Computed values

compound; space group; system; functional; remark; result
M-phase (P21/c) Hf0.5Zr0.5O2 (100) film with 6 layers of metal ions and vacuum on both sides; -; Hf and Zr ordered in alternating planes, 2 × (O → 2 F) per face per 27 Å² surface cell; HSE06 on r2SCAN+rVV10 geometries; not checked against measurements; "surface energy σ (mean of both faces, relative to the crystal and free HF and H2O at 0 K) -0.84 J m-2; E_rel w.r.t. bulk monoclinic P21/c, HF(g) and H2O(g) at 0 K -239.6 meV per cation; total-energy change per oxygen atom of the bare film replaced by 2 F, with uptake of HF and release of H2O (exothermic if negative) -2.187 eV; absolute value of the vacuum-level discontinuity across the film 0.00 eV; ionization potential change ΔI compared with the bare slab (bulk valence band top to vacuum level, both faces averaged) -0.21 eV"
a-InGaZnO4 (low density, 5.53 g/cc); -; "O atom (bonded to 1 In, 1 Ga and 1 Zn; 3.05 Å from the defect) at interstitial H (charge -1; as H on metal; nearest metals Ga at 1.6 Å, Zn at 2.0 Å, Ga at 2.6 Å, Zn at 3.1 Å and In at 3.2 Å)"; r²SCAN; "such values missed their lab check; a learned potential made the glass; usually not the lowest form at this charge"; "¹⁷O quadrupolar coupling constant C_Q 5.49 MHz; quadrupolar asymmetry 0.35"
amorphous multicomponent oxide with In, Ga and Zn cations in a mole ratio of 5:1:3; -; O atom (neighbours In at 2.11 Å (which has 5 O), In at 2.15 Å (6 O), In at 2.31 Å (6 O)), non-defective cell, melt-quench realization 1, spectrum broadened by 1 eV, photon energies calibrated using the experimental ZnO peak; LAK with a full core hole on r2SCAN geometries; "not checked against measurements; a learned potential made the glass"; "O K-edge absorption cross section at the 1st of 2 peaks 1.04 Mb; absolute height of the 2nd of 2 peaks in the oxygen K-edge absorption spectrum 0.77 Mb"
gaseous Ti(C5Me5)(C6H13N2)(Me)2 (C6H13N2 has SMILES CCN=C(C)[N-]CC); -; from the crystal with space group P212121, 4 formula units per primitive cell, hypothetical packing copied from the Hf analogue; rev-vdW-DF2; -; "dipole moment magnitude 3.12 D; Ti-N bond length (avg.) 2.152 Å; Ti-C bond length (avg.) 2.318 Å"
beta-Si3N4; -; nearest-neighbor H_i–V_N pair, charge -3, spin 1/2, on the N site with 3 Si at a mean 1.74 Å, about Cs symmetry, nucleus: Si with 3 N at 1.83 Å and 1 Si at 2.38 Å, 2.38 Å from the atom with the most spin, mean of 2 alike; HSE06; -; "integrated spin magnetization in the atom's Voronoi volume 0.194 electrons; spin-up minus spin-down s occupation in the atom's PAW sphere 0.009 electrons; p-projected spin magnetization within the atom's PAW sphere 0.041 electrons; d-orbital spin population in the atom's PAW sphere 0.026 electrons"
reaction cyclo[CH(Si)CHCHCHCH]* → (Cp)* + Si* on Si-terminated C54-TiSi2(111); -; -; RPBE//rev-vdW-DF2; the surface itself rearranges; forward activation barrier from the adsorbed reactant 0.03 eV
diamond-cubic Ge; Fd-3m; nearest-neighbor F_i–P_Ge pair, at the measured lattice, charge 0, C3v symmetry, local vibrational mode: the 2nd highest of 2, shared by the defect's F and P; HSE06; the cell may be too small; ω_harm (64-site cell, 1 k-point) 314 cm⁻¹
fcc Cu Σ9 (114)[1-10] symmetrical tilt grain boundary containing Cl; -; areal solute density 0.92 atoms/nm²; PBEsol; "the same calculation in r2SCAN missed its lab check; a lower structure may exist"; most negative segregation energy among the sites, from the most stable site in bulk Cu (negative = attractive) -0.48 eV
Al(CH3)Cl2 adsorbed on Al/Co-terminated CoAl(110); -; -; detailed balance with unit sticking on rev-vdW-DF2; "this method missed its lab check on binding energies; some starts fell apart, so it may be short-lived"; "log10(k_des/s⁻¹) at 200 °C -1.1; log10(k_des/s⁻¹) at 300 °C 2.0; log10(k_des/s⁻¹) at 400 °C 4.1"
amorphous SiO2 surface bearing 4.1 OH groups per nm²; -; "reaction [C4H9O3P]H* + HfCp(NMe2)3 → [C4H9O3P]Hf(C5H5)(NMe2)2* + HNMe2 (HfCp(NMe2)3 = (cyclopentadienyl)tris(dimethylamido)hafnium) at a full inhibitor layer of butylphosphonic acid (bound by BuPO3H2 + OH* → PC4H10O3* + H2O; 3.4 per nm²), surface cell area 1.45 nm²"; HSE06-D3(BJ)//r2SCAN+rVV10; "not checked against measurements; one patch of a glass that a learned potential made; the slab has a lower form; the top may be a constrained point on the way into the layer"; apparent barrier (transition state vs. separated reactants) -0.36 eV
isolated AlN(0001) slab of 10 cation planes built from the P6_3mc wurtzite phase; -; (2×2) cell, F⁻(ads) on the + face, H⁺(ads) on the − face, 3 of each per 33 Å²; PBEsol on r2SCAN+rVV10 geometries; not checked against measurements; "surface energy σ (mean of both faces, relative to the crystal and free HF at 0 K) -0.01 J m-2; ΔE vs. bulk WZ (P63mc) + free HF at 0 K -0.6 meV per cation; adsorption energy ΔE_ads of HF on the bare slab, normalized per pair of surface charges added (negative if stabilizing) -5.197 eV"
SiHF adsorbed on Si-terminated t-WSi2(112); -; -; rev-vdW-DF2; the surface itself rearranges; "shortest adsorbate-surface Si-Si bond length 2.29 Å; d_min(Si–W), adsorbate Si to surface W 2.55 Å; d_F–Si of the adsorbed species 1.63 Å; d_Si–H of the adsorbed species 1.50 Å"
polar orthorhombic (Pca21) ZrO2 with Ca on 3.12% of the cation sites and compensating vacancies on 1.56% of the O sites; -; clamped to the polar phase's (111) plane at -1% biaxial strain, in its own lowest orientation, one quasi-random Zr31CaO63 cell; PBEsol; not checked against measurements; "min(apc, bpc, cpc) 5.040 Å; middle pseudocubic lattice parameter 5.075 Å; longest pseudocubic lattice parameter 5.236 Å"
loss of Cl⁻ from RuF3Cl on gas-phase electron attachment to leave neutral RuF3; -; -; r2SCAN-D4//ωB97X-D3(BJ); "not checked against measurements; a ground state's spin is unsure"; reaction threshold energy from thermochemistry at 0 K -0.65 eV
gaseous CrO2(NH2)2; -; name: diamidodioxochromium; CCSD(T)//ωB97X-D3(BJ); "not checked against measurements; a structure keeps a stray imaginary mode"; "IE_v 9.51 eV; adiabatic ionization energy 9.38 eV"
beta-Ga2O3; -; P_Ga defect, charge +2, on the Ga site with 4 O at 1.84 to 1.87 Å, atom: O with 1 P at 1.57 Å and 2 Ga at 1.95 to 2.22 Å, 1.6 Å from the defect; r²SCAN; -; "ground-state Bader charge of O -1.47 e; shift in the QTAIM atomic charge of O from its value in the defect-free crystal -0.17 e"